First-principles data

amorphous Ga2O3, O atom (neighbours Ga at 1.83 Å (which has 4 O), Ga at 1.84 Å (4 O), Ga at 1.90 Å (3 O); 2.99 Å from the defect) at an O vacancy holding one H (charge 0; as H on metal; the missing O was bonded to 4 Ga; nearest metals Ga at 1.6 Å, Ga at 2.0 Å, Ga at 2.2 Å, Ga at 2.2 Å and Ga at 3.3 Å)
functional: LAK on r²SCAN geometries
remark: a learned potential made the glass; it may ionize in a larger cell; this form is never the stable one in HSE06
s-orbital spin population in the atom's PAW sphere: 0.011 electrons
p contribution to the atom's net spin in its projector augmented-wave (PAW) sphere: 0.045 electrons

low-density a-InGaZnO<sub>4</sub> (ρ = 5.24 g/cm³), Zn atom (neighbours O at 1.86, 1.90 and 2.11 Å; nearest metal Ga at 2.75 Å; 2.11 Å from the defect) at an O vacancy (charge +1; the missing O was bonded to 2 Ga and 1 Zn; nearest metals Ga at 1.8 Å, Ga at 1.8 Å, Zn at 2.1 Å, Zn at 2.9 Å and Zn at 3.6 Å)
functional: r2SCAN
remark: a learned potential made the glass; the structure isn't a minimum in HSE06; this form is never the stable one in HSE06
s-orbital spin population in the atom's PAW sphere: 0.004 electrons
p contribution to the atom's net spin in its projector augmented-wave (PAW) sphere: 0.024 electrons
d-projected spin population within the atomic PAW sphere: 0.025 electrons